DFT results

CsVSe3 (C2221) by DFT (r2SCAN) => length of lattice vector a 7.651 Å, unit-cell parameter b 13.31 Å, unit cell dimension c 5.750 Å, mass per unit volume 4.772 g/cm^3, mean NN distance 2.607 Å, minimum interatomic distance 2.298 Å
Ir4Si5 (P21/m), Sb on the Ir site (next to 3 Ir and 7 Si), on 1 of 16 sublattice sites by DFT (r2SCAN) => length of lattice vector a 5.880 Å, unit-cell parameter b 3.726 Å, unit cell dimension c 12.37 Å, average bond length at the dopant site (10 nearest neighbors) 2.764 Å, ΔV_atom/V_atom 2.320 %
MgCN2 (R-3m), Pd on the Mg site, on 1 of 16 sublattice sites by DFT (r2SCAN) => length of lattice vector a 3.261 Å, unit cell dimension c 14.15 Å, average bond length at the dopant site (6 nearest neighbors) 2.276 Å, ΔV_atom/V_atom 0.535 %
Al4GaP2As3 (Cm), Zn on the Al site (site 3 of 4), on 1 of 12 sublattice sites by DFT (r2SCAN) => length of lattice vector a 13.11 Å, unit-cell parameter b 3.949 Å, unit cell dimension c 9.672 Å, average bond length at the dopant site (4 nearest neighbors) 2.414 Å, ΔV_atom/V_atom -0.153 %
RuTiO3 (P21/m), Sn on the Ti site, on 1 of 8 sublattice sites by DFT (r2SCAN) => length of lattice vector a 5.473 Å, unit-cell parameter b 3.163 Å, unit cell dimension c 7.106 Å, average bond length at the dopant site (7 nearest neighbors) 2.212 Å, ΔV_atom/V_atom 1.631 %
Al3Ti10Sb3 (P-62m), As on the Sb site, on 1 of 6 sublattice sites by DFT (r2SCAN) => length of lattice vector a 7.828 Å, unit cell dimension c 5.288 Å, average bond length at the dopant site (11 nearest neighbors) 2.780 Å, ΔV_atom/V_atom -1.418 %
Ni4Co4Fe (I4/mmm) by DFT (r2SCAN) => length of lattice vector a 7.390 Å, unit cell dimension c 3.542 Å
MoSTe (P3m1) by r²SCAN+rVV10 => length of lattice vector a 3.352 Å, unit cell dimension c 20.00 Å
GaZn8Mg3 (Cm) by DFT-PBEsol => length of lattice vector a 8.897 Å, unit-cell parameter b 5.137 Å, unit cell dimension c 8.875 Å
HfRaO3 (Pm-3m), Sr on the Ra site, on 1 of 8 sublattice sites by DFT (r2SCAN) => length of lattice vector a 4.193 Å, average bond length at the dopant site (12 nearest neighbors) 2.923 Å, ΔV_atom/V_atom -0.900 %
Co3Ru2 (C2/m) by DFT (r2SCAN) => length of lattice vector a 8.616 Å, unit-cell parameter b 2.633 Å, unit cell dimension c 6.332 Å, mass per unit volume 10.21 g/cm^3, mean NN distance 2.554 Å, cell angle beta (conventional cell) 120.9 °
YK2SbSe4 (P2/m), N on the Se site (next to 1 Sb and 2 Y), on 1 of 16 sublattice sites by DFT (r2SCAN) => length of lattice vector a 7.319 Å, unit-cell parameter b 4.164 Å, unit cell dimension c 7.952 Å, average bond length at the dopant site (3 nearest neighbors) 2.193 Å, ΔV_atom/V_atom -0.953 %
In4Al2N5As (Cm) by DFT (r2SCAN) => length of lattice vector a 13.39 Å, unit-cell parameter b 3.422 Å, unit cell dimension c 8.352 Å
akimotoite (MgSiO3) (R-3), Fe substituting for Si, 25% Fe by DFT (r2SCAN) (remark: doubtful: the run may have ended in a false, metastable or unconverged electronic or spin state) => length of lattice vector a 4.800 Å, unit cell dimension c 13.60 Å, average bond length at the dopant site (6 nearest neighbors) 1.916 Å, ΔV_atom/V_atom 3.190 %
Zn6S5Se (C222), Ga on the Zn site (next to 4 S), on 1 of 12 sublattice sites by DFT (r2SCAN) => length of lattice vector a 5.475 Å, unit-cell parameter b 16.38 Å, unit cell dimension c 5.477 Å, average bond length at the dopant site (4 nearest neighbors) 2.450 Å, ΔV_atom/V_atom 1.964 %
ZrTiS4 (P-1) by HSE06+D3 => length of lattice vector a 3.531 Å, unit-cell parameter b 6.118 Å, unit cell dimension c 6.890 Å, mass per unit volume 3.467 g/cm^3, mean NN distance 2.446 Å, mean separation ⟨d⟩ between zirconium and its 6 closest neighbors 2.535 Å
SnCl2 (C2/m) by r²SCAN+rVV10 => length of lattice vector a 12.27 Å, unit-cell parameter b 4.167 Å, unit cell dimension c 9.522 Å
Al3Cu2RhZr3 (P-62m) by DFT (r2SCAN) => length of lattice vector a 6.565 Å, unit cell dimension c 4.046 Å
Nb2Ta2CN3 (P-3m1) by DFT (r2SCAN) => length of lattice vector a 3.113 Å, unit cell dimension c 10.52 Å
TaHfTiSe6 (Cm) by r²SCAN+D3(BJ) => length of lattice vector a 18.68 Å, unit-cell parameter b 3.590 Å, unit cell dimension c 6.169 Å, mass per unit volume 7.071 g/cm^3, mean NN distance 2.579 Å, cell angle beta (conventional cell) 90.05 °
CuNi2Co (P4/mmm) by DFT-PBEsol => length of lattice vector a 2.469 Å, unit cell dimension c 6.956 Å, mass per unit volume 9.395 g/cm^3, mean NN distance 2.439 Å, minimum interatomic distance 2.429 Å
NbS (P-6m2), Se on the S site, doped with 3.7% selenium by DFT (r2SCAN) => length of lattice vector a 3.306 Å, unit cell dimension c 3.320 Å, average bond length at the dopant site (6 nearest neighbors) 2.595 Å, ΔV_atom/V_atom 0.515 %
In4ClI3 (Cmmm), Se substituting for Cl, 1 in 4 by DFT (r2SCAN) => length of lattice vector a 9.476 Å, unit-cell parameter b 13.62 Å, unit cell dimension c 4.829 Å, average bond length at the dopant site (6 nearest neighbors) 3.066 Å, ΔV_atom/V_atom -2.340 %
GaIn2PAs2 (Pm), Ge on the As site (site 4 of 4), on 1 of 8 sublattice sites by DFT (r2SCAN) => length of lattice vector a 7.175 Å, unit-cell parameter b 4.152 Å, unit cell dimension c 10.33 Å, average bond length at the dopant site (4 nearest neighbors) 2.587 Å, ΔV_atom/V_atom -0.058 %
PdHf2Ge2 (P4/mbm), As on the Ge site, on 1 of 12 sublattice sites by DFT (r2SCAN) => length of lattice vector a 6.609 Å, unit cell dimension c 3.981 Å, average bond length at the dopant site (9 nearest neighbors) 2.725 Å, ΔV_atom/V_atom -0.007 %
Bi2Ba5O2 (P4/mmm), Sn on the Bi site (12-fold site), on 1 of 8 sublattice sites by DFT (r2SCAN) => length of lattice vector a 5.387 Å, unit cell dimension c 10.70 Å, average bond length at the dopant site (12 nearest neighbors) 3.948 Å, ΔV_atom/V_atom 0.015 %
RuSc6P2 (P31m), Hf on the Sc site (11-fold site), on 1 of 18 sublattice sites by DFT (r2SCAN) => length of lattice vector a 7.214 Å, unit cell dimension c 3.849 Å, average bond length at the dopant site (11 nearest neighbors) 3.036 Å, ΔV_atom/V_atom -0.330 %
Cr2B (I4/mcm), Cl on the B site, on 1 of 8 sublattice sites by DFT (r2SCAN) => length of lattice vector a 5.145 Å, unit cell dimension c 4.304 Å, average bond length at the dopant site (10 nearest neighbors) 2.284 Å, ΔV_atom/V_atom 2.816 %
Ti2TaPt3 (Imma), Mn substituting for Ti (next to 8 Pt, 2 Ta and 2 Ti), 1 in 12 by DFT (r2SCAN) (remark: doubtful: the cells may be in different spin or electronic states, so their differences needn't come from the stated change) => length of lattice vector a 3.969 Å, unit-cell parameter b 7.907 Å, unit cell dimension c 11.90 Å, average bond length at the dopant site (12 nearest neighbors) 2.799 Å, ΔV_atom/V_atom 0.018 %
thortveitite-type In2Ge2O7 (C2/m), C substituting for O (site 2 of 3), 4.76% C by hybrid DFT (HSE06) => length of lattice vector a 6.523 Å, unit-cell parameter b 9.067 Å, unit cell dimension c 5.055 Å, mean separation between the doped site and its nearest neighbour (NN) 1.432 Å, ΔV_atom/V_atom 1.193 %
Sc3Sb2Te (C2/m) by DFT (r2SCAN) => length of lattice vector a 7.201 Å, unit-cell parameter b 12.50 Å, unit cell dimension c 4.160 Å
Mg2VO4 (Fd-3m), Ge substituting for Mg, 1 in 8 by DFT-PBEsol => length of lattice vector a 8.338 Å, average bond length at the dopant site (6 nearest neighbors) 1.939 Å, ΔV_atom/V_atom 0.384 %